O vacancy near the SiO₂/4H-SiC(11-20) interface, 0.6 Å into the amorphous SiO2 from interface 1, at a site bonded to 2 Si
functional: TASK
remark: one site in one model; the same calculation in HSE06 missed its lab check
disproportionation energy U_eff for 2 D^q → D^(q+1) + D^(q−1), q = +1: 0.26 eV

substitutional N at the O site in a-InGaZnO with In:Ga:Zn = 5:1:6, at an O site originally bonded to Zn at 1.94 Å, Zn at 1.97 Å, Zn at 2.03 Å, In at 2.10 Å
functional: DFT-r2SCAN
remark: a learned potential made the glass; not checked against measurements, and a related check on crystals missed; a single hole may be bound too weakly; one site in one model; in a larger cell the conduction band may take its electrons
effective electron correlation energy (U): 0.36 eV

substitutional N at the O site in a-InGaZnO with In:Ga:Zn = 2:2:1, at an O site originally bonded to Ga at 1.84 Å, Zn at 2.02 Å, In at 2.09 Å
functional: DD-PBE0
remark: a learned potential made the glass; not checked against measurements, and a related check on crystals missed; a single hole may be bound too weakly; one site in one model
effective electron correlation energy (U): 0.66 eV

interstitial H near the interface of amorphous HfO2 on amorphous InGa3Zn2O8, 0.9 Å into the amorphous InGa3Zn2O8 from interface 1, bonded to 1 O at charge +1, bonded to 1 O at charge -1
functional: DFT-HSE06
remark: one site in one model; includes a wider rearrangement of the stack; the H stays a proton, with its electrons on the stack's own atoms; this method missed its lab check
disproportionation energy U_eff for 2 D^q → D^(q+1) + D^(q−1), q = 0: -2.33 eV

interstitial hydrogen near the interface between amorphous Al₂O₃ and the underlying amorphous SiO₂, 1.5 Å into the amorphous SiO2 from interface 2, bonded to 1 O at charge +1, bonded to 1 Al at charge -1
functional: DFT-r2SCAN
remark: one site in one model; its depth differs with its charge; the same calculation in HSE06 missed its lab check
disproportionation energy U_eff for 2 D^q → D^(q+1) + D^(q−1), q = 0: -3.61 eV

N dopant at the O site of amorphous In-Zn-O with cation ratio In:Zn = 1:3, at an O site originally bonded to In at 2.08 Å, In at 2.11 Å, Zn at 2.15 Å, In at 2.35 Å
functional: DFT-r2SCAN
remark: a learned potential made the glass; not checked against measurements, and a related check on crystals missed; a single hole may be bound too weakly; one site in one model
effective electron correlation energy (U): -0.47 eV

O interstitial in amorphous InGaZnO₄, at a site where it rests at charge 0 as a peroxide ion, with O bonded to In at 2.24 Å, In at 2.25 Å, In at 2.30 Å, and O bonded to Ga at 2.09 Å, Ga at 2.32 Å
functional: DD-PBE0
remark: a learned potential made the glass; not checked against measurements, and a related check on crystals missed; a single hole may be bound too weakly; one site in one model
effective electron correlation energy (U): -0.17 eV

peroxide-type STH defect (q = +2) in a-In₂O₃, on atoms within a few Å of an O site at the top of the valence band, originally bonded to In at 2.06 Å, In at 2.15 Å, In at 2.17 Å
functional: DFT-r2SCAN
remark: a learned potential made the glass; not checked against measurements, and a related check on crystals missed; a single hole may be bound too weakly; one site in one model
effective electron correlation energy (U): -0.24 eV

interstitial H near the interface of pseudomorphic Al0.25Ga0.75As on GaAs(001), 5.6 Å into the Al0.25Ga0.75As from interface 1, bonded to 1 As + 1 Ga at charge +1, bonded to 1 Al at charge -1
functional: TASK
remark: one site in one model; the same calculation in HSE06 missed its lab check
disproportionation energy U_eff for 2 D^q → D^(q+1) + D^(q−1), q = 0: -1.04 eV

substitutional N at the O site in a-InGaZnO with In:Ga:Zn = 3:2:1, at an O site originally bonded to Ga at 1.82 Å, Zn at 1.88 Å, In at 2.14 Å
functional: DFT-r2SCAN
remark: a learned potential made the glass; not checked against measurements, and a related check on crystals missed; a single hole may be bound too weakly; one site in one model
effective electron correlation energy (U): -0.01 eV

SiO2 on Si(110), Si dangling bond (backed by three Si, a centre of the Pb family) near the interface, 1.0 Å into the Si from interface 1
functional: DFT-r2SCAN
remark: one site in one model; the same calculation in HSE06 failed its lab check
disproportionation energy U_eff for 2 D^q → D^(q+1) + D^(q−1), q = 0: 0.79 eV

interstitial O₂ in a-InGaZnO with In:Ga:Zn = 1:3:6, at a site beside a void where it rests at charge 0 as a triplet O2 molecule, with O bonded to no metal, and O bonded to no metal
functional: DD-PBE0
remark: a learned potential made the glass; not checked against measurements, and a related check on crystals missed; one site in one model
effective electron correlation energy (U): -0.20 eV